With TASK, we obtain for an As dangling bond (backed by one As, one Ga and one In) with added OH near the interface of Al2O3 on As-terminated In0.5Ga0.5As(001) (depth 1.3 Å in In0.5Ga0.5As from interface 2, between its lower As-terminated (001) face and Al2O3) (remark: one site in one model; one charge is only metastable; a lower structure may be missing; the passivant also bonds to other atoms; the passivant doesn't stay bonded at the defect; the defect moves or rebonds away from this site; its depth differs with its charge; the same calculation in HSE06 missed its lab check) an E_t − E_v (0/-2), In0.5Ga0.5As of -0.12 eV.

Calculations on a near-interface H interstitial at coherently strained In0.5Ga0.5As on InP(001) (d = 8.9 Å from interface 1 into In0.5Ga0.5As, 1 As bond(s) for q = +1, 1 Ga bond(s) for q = -1) with HSE06 hybrid DFT (remark: one site in one model; one charge is only metastable; this method missed its lab check) yield an E_t − E_v (+1/0), In0.5Ga0.5As of 1.09 eV, an E_C − E_t (+1/0, In0.5Ga0.5As) of -0.58 eV, an E_t − E_v (+1/0), InP of 1.56 eV, an E_C − E_t (+1/0, InP) of -0.24 eV, an E_t − E_v (+1/-1), In0.5Ga0.5As of 0.76 eV and an E_C − E_t (+1/-1, In0.5Ga0.5As) of -0.24 eV.